* Mg2YCu2Ge2 (R-3m), As substituting for Ge, 1 in 14: TM density of states within about 0.4 eV of the Fermi energy 0.227 states/eV per atom
* nickel platinum silicide (NiPtSi4) (P4/mmm, no. 123): r2SCAN+rVV10 density of states within about 0.4 eV of the Fermi energy 0.267 states/eV per atom
* La12Y3In intermetallic (P4/mmm, no. 123), V_La⁰ center (site 1 of 5), 32-atom cell: r2SCAN (remark: doubtful: the cells may differ in a second way, such as a distortion that only some of them made, so their differences needn't come from the stated change) density of states within about 0.4 eV of the Fermi energy 1.325 states/eV per atom
* LaZn4 (Cmcm), neutral Zn vacancy (site 1 of 3), 30-atom cell: HSE06 density of states within about 0.4 eV of the Fermi energy 0.504 states/eV per atom
* CaNiRuGe2 (I-4m2): HSE06 density of states within about 0.4 eV of the Fermi energy 0.267 states/eV per atom
* Mg2YPd3 intermetallic (P4/mmm, no. 123), La_Y center, 1 in 4: HSE06 density of states within about 0.4 eV of the Fermi energy 0.373 states/eV per atom
* TaNi3 intermetallic (Pm-3n, no. 223), V_Ni⁰ center, 32-atom cell: r2SCAN density of states within about 0.4 eV of the Fermi energy 0.812 states/eV per atom
* TaPd2Au intermetallic (Fmmm, no. 69): PBEsol density of states within about 0.4 eV of the Fermi energy 0.565 states/eV per atom, Hill shear modulus 84.92 GPa, Young's modulus (Voigt–Reuss–Hill average) 227.1 GPa, Poisson's ratio ν_H in the Hill approximation 0.337, longitudinal wave velocity of the polycrystalline aggregate 4.673 km s⁻¹, isotropic aggregate V_S 2.318 km s⁻¹
* Sc2RhGa3 intermetallic (P6_3/mmc, no. 194), Cd_Ga center, 1 in 18: HSE06 (remark: doubtful: the average over energy may be far from the value at the Fermi level itself, and can even change the other way) density of states within about 0.4 eV of the Fermi energy 0.296 states/eV per atom
* SrSn2 (P-3m1), Ga substituting for Sn, 1 in 18: PBEsol density of states within about 0.4 eV of the Fermi energy 0.159 states/eV per atom
* TiNbMo6 (Amm2), neutral Ti-on-Nb antisite, 32-atom cell: LDA density of states within about 0.4 eV of the Fermi energy 0.683 states/eV per atom
* tungsten titanium molybdenum telluride (W2TiMoTe8) (P1, no. 1), Bi_Mo center, 1 in 4: r2SCAN+rVV10 density of states within about 0.4 eV of the Fermi energy 0.418 states/eV per atom